1. TaNb3N4 [Imm2], (100) surface, 5.9 Å film: r²SCAN (remark: doubtful: it includes the strain energy of another functional's geometry) specific surface energy 2.81 J m-2
2. FeB-type MnB [Pnma], (001) surface, 8.1 Å film: r²SCAN (remark: doubtful) work function Φ 4.63 eV
3. AuInSn, (110) film, about 9 Å thick, with Bi for the outermost In: GGA-PBE density of states N(E) averaged over approximately E_F ± 0.2 eV 0.540 states/eV per atom
4. MgCdSSe [P3m1], (11-20) surface, 8.3 Å film: RPBE+D3 (remark: doubtful: it includes the strain energy of another functional's geometry) specific surface energy 0.52 J m-2
5. rhombohedral CdCl2 (cadmium(II) chloride) [R-3m, #166], freestanding sheet, 1-layer: r²SCAN IP 8.35 eV
6. monoclinic Sn2PtS3Se3 [Cm, #8], freestanding sheet, 2L: HSE06@PBE calculated electronic band gap 1.64 eV
7. trigonal Ga2PAs [P3m1, #156], (11-20) surface plane, film thickness 9.8 Å: GGA-PBE electron affinity 3.85 eV
8. NbS2 (niobium disulphide), neutral S vacancy defect (Vac(S)) in a sheet, 36-atom supercell, Nb-rich conditions: PET-MAD-S 1.6 (machine-learned potential) ΔE_f -0.09 eV
9. HfZrMo4 [F-43m], neutral Zr vacancy, 24-atom cell, from the pure elements: PET-MAD-S 1.6 (machine-learned potential) ΔE_f 4.26 eV
10. ZrSnTe4 [P-3m1], Bi substituting for Te (next to 3 Zr), 6.25% Bi: PBE+D3(BJ) lattice parameter a 4.001 Å, lattice parameter c 12.85 Å, average distance from the dopant site to its 3 nearest neighbors 3.079 Å, change in cell volume per atom -0.701 %
11. SnBiSbTe4 [R3m]: LDA (remark: doubtful: the gap is so narrow that the bands may be inverted) electron effective mass 0.10 m₀
12. orthorhombic TiNbO4 [Cmmm, #65]: LDA lattice parameter a 6.555 Å, unit-cell edge length b 6.675 Å, lattice parameter c 2.938 Å, mass density 5.290 g/cm^3, average distance from each atom to its closest neighbor 1.967 Å, shortest nearest-neighbor distance 1.958 Å